First-principles data

Crystal & System & Theory & Remark & log10 of the site-normalised net rate (s⁻¹) at 150 °C, parallel reactions not considered & log10 of the site-normalised net rate (s⁻¹) at 250 °C, parallel reactions not considered & log10 of the site-normalised net rate (s⁻¹) at 350 °C, parallel reactions not considered & log10 of the site-normalised net rate (s⁻¹) at 450 °C, parallel reactions not considered \\
\hline
methylated amorphous SiO$_{2}$ with 2.8 × 10¹⁴ Si-CH$_{3}$/cm² and 1.4 × 10¹⁴ OH/cm² (SiOCH model) & reaction O-H* + NiCp2 → O-Ni(C5H5)* + CpH (NiCp2 = bis(cyclopentadienyl)nickel), 1.45 nm² surface unit cell, gas-phase pressure of 10 Pa & transition-state theory on rev-vdW-DF2//r²SCAN+rVV10 & this method missed its lab check on sticking probabilities; its electronic state is in doubt; one patch of a glass that a learned potential made; the slab may have a lower form & -4.0 & -3.3 & -2.9 & -2.5 \\
amorphous WO3 with 4.1 OH per nm² (a model of tungsten's native oxide), carrying the product of O-H* + Ru(dmbd)(CO)3 → O-Ru(CO)3(dmbd·H)* & reaction Ru(CO)3(dmbd·H)* + H2 → RuH(CO)3(dmbd·H)* + H* (with that H on an atom that held the fragment), 1.46 nm² cell, gas at 10 Pa & transition-state theory on HSE06-D3(BJ)//r²SCAN+rVV10 & not checked against measurements; a by-product's leaving isn't counted; a product has no bond to the surface, and might desorb; an unconfirmed saddle; one patch of a glass that a learned potential made; other bonds change too; the product can fall back, so it assumes a further step that takes 1 s; with estimated vibrations & -9.2 & -7.6 & -8.0 & -8.3 \\